{"formula": "Ge/In0.1875Al0.1875Ga0.625As0.75P0.25 interface, pseudomorphic on GaAs(110)", "xc": "HSE06 with spin–orbit coupling", "hole barrier from the first layer into the second [eV]": 0.727, "calculated first layer's gap [eV]": 0.711, "calculated second layer's gap [eV]": 1.60}
{"formula": "β-Al0.75In0.25GaO3/β-Al0.5In0.5GaO3 on β-AlIn0.5Ga0.5O3(−201)", "xc": "a dielectric-dependent hybrid with spin–orbit coupling", "remark": "this method failed a lab check: barrier for holes", "hole barrier from the first layer into the second [eV]": -0.296}
{"formula": "GaN/In0.1875Al0.4375Ga0.375N interface, pseudomorphic on GaN(10−10)", "xc": "HSE06 with spin–orbit coupling", "remark": "this method failed a lab check: barrier for holes", "hole barrier from the first layer into the second [eV]": 0.105}
{"formula": "ZnO/Mg0.3125Cd0.1875Zn0.5O interface, pseudomorphic on In0.3125Ga0.6875N(10−10)", "xc": "HSE06 with spin–orbit coupling", "remark": "this method failed a lab check: barrier for holes", "hole barrier from the first layer into the second [eV]": 0.232}
{"formula": "Al0.1875Ga0.8125N/Al0.8125Ga0.1875N on AlN(0001)", "xc": "HSE06 with spin–orbit coupling", "remark": "this method failed a lab check: barrier for holes", "hole barrier from the first layer into the second [eV]": 0.646}
{"formula": "GaAs/Ge interface, pseudomorphic on GaAs(110)", "xc": "HSE06 with spin–orbit coupling", "hole barrier from the first layer into the second [eV]": -0.583, "calculated first layer's gap [eV]": 1.30, "calculated second layer's gap [eV]": 0.711, "lab value": "the interface of Ge with GaAs: valence band offset = 0.49 eV (in size, average over several faces, amorphous and crystalline Ge, photoemission)"}
{"formula": "β-(InxGa1−x)2O3 (x = 0.125)/β-Al0.25In0.25Ga1.5O3 interface, pseudomorphic on β-Ga2O3(010)", "xc": "a dielectric-dependent hybrid with spin–orbit coupling", "remark": "this method failed a lab check: barrier for holes", "hole barrier from the first layer into the second [eV]": -0.0465}
{"formula": "β-Al1.5In0.25Ga0.25O3/β-(AlxGa1−x)2O3 (x = 0.75) interface, pseudomorphic on β-AlGaO3(−201)", "xc": "a dielectric-dependent hybrid with spin–orbit coupling", "remark": "this method failed a lab check: barrier for holes", "hole barrier from the first layer into the second [eV]": 0.289}
{"formula": "Si1−xGex (x = 0.90625)/Hg0.3125Zn0.6875S0.0625Se0.9375 interface, pseudomorphic on Ge(110)", "xc": "HSE06 with spin–orbit coupling", "hole barrier from the first layer into the second [eV]": 0.973, "calculated first layer's gap [eV]": 0.749, "calculated second layer's gap [eV]": 1.29}
{"formula": "CaxPb1−xTiO3 (x = 0.5)/NaTaO3 interface, pseudomorphic on SrTiO3(001)", "xc": "a dielectric-dependent hybrid with spin–orbit coupling", "hole barrier from the first layer into the second [eV]": 1.74, "calculated first layer's gap [eV]": 2.26, "calculated second layer's gap [eV]": 4.45}
{"formula": "β-Al0.5Ga1.5O3/β-AlGaO3 on β-AlGaO3(010)", "xc": "a dielectric-dependent hybrid with spin–orbit coupling", "remark": "this method failed a lab check: barrier for holes", "hole barrier from the first layer into the second [eV]": 0.0874}
{"formula": "GaN/InxGa1−xN (x = 0.125) interface, pseudomorphic on Al0.5Ga0.5N(0001)", "xc": "HSE06 with spin–orbit coupling", "remark": "this method failed a lab check: barrier for holes", "hole barrier from the first layer into the second [eV]": -0.166}
{"formula": "β-Al0.25In0.25Ga1.5O3/β-Al1.25In0.5Ga0.25O3 on β-Ga2O3(001)", "xc": "a dielectric-dependent hybrid with spin–orbit coupling", "remark": "this method failed a lab check: barrier for holes", "hole barrier from the first layer into the second [eV]": 0.120}
{"formula": "GaN/In0.125Ga0.875N on Al0.1875Ga0.8125N(0001)", "xc": "HSE06 with spin–orbit coupling", "remark": "this method failed a lab check: barrier for holes", "hole barrier from the first layer into the second [eV]": -0.164}
{"formula": "PbHf0.5Sn0.5O3/LaGa0.5In0.5O3 on LaGa0.5In0.5O3(001)", "xc": "a dielectric-dependent hybrid with spin–orbit coupling", "hole barrier from the first layer into the second [eV]": 0.641, "calculated first layer's gap [eV]": 3.20, "calculated second layer's gap [eV]": 5.32}
{"formula": "In0.125Al0.875N/GaN on Al0.0625Ga0.9375N(0001)", "xc": "HSE06 with spin–orbit coupling", "remark": "this method failed a lab check: barrier for holes", "hole barrier from the first layer into the second [eV]": -0.472}